{"formula": "samarium oxyfluoride", "sg": "Pnma, orthorhombic", "xc": "PBEsol", "V/N [Å^3/atom]": 12.9}
{"formula": "Ru2PdNiSiGe3", "sg": "Cm, monoclinic", "xc": "HSE06", "calculated E_g [eV]": 0.00}
{"formula": "InGa4BP6", "sg": "P3m1, trigonal", "case": "neutral P_Ga (site 3 of 4), 48-atom host supercell, chemical potentials taken from the elemental phases", "xc": "PBEsol+D3(BJ)", "remark": "doubtful: it includes the strain energy of another functional's geometry", "defect formation energy [eV]": 2.59}
{"formula": "tantalum triselenide", "sg": "P2_1/m, monoclinic", "case": "Fe_Ta (site 2 of 2), 1/8 substitution", "xc": "HISS", "net spin magnetization integrated over the cell [μ_B]": 3.429, "maximum site-projected spin moment [μ_B]": 3.777}
{"formula": "Hf4PtPd", "sg": "P4/mmm, tetragonal", "case": "Ti_Hf (next to 9 Hf, 1 Pd and 4 Pt), dopant: Ti, 2.78%", "xc": "r2SCAN", "a [Å]": 3.285, "lattice constant c [Å]": 10.66, "average bond length at the dopant site (14 nearest neighbors) [Å]": 3.092, "per-atom volume change ΔV/V_0 [%]": -0.456}
{"formula": "YWN3", "sg": "C2/c", "xc": "PBEsol", "V/N [Å^3/atom]": 14.7}
{"formula": "Ir2Sb2SeS", "sg": "P2_1, monoclinic", "xc": "r2SCAN", "remark": "doubtful", "m_h* (harmonic average over directions) [m_0]": 0.449}
{"formula": "SrMgPdSi2", "sg": "I-4m2", "xc": "TM", "density of states N(E) averaged over approximately E_F ± 0.4 eV [states/eV per atom]": 0.352}